We ran PBEsol-1/2 on O 2p and Zn 3d on SrZn2O3 [Immm] (shells: O 2p Zn 3d) and found that its E_g,dir − E_g (PBEsol-1/2, O 2p and Zn 3d corrected) is 0.48 eV.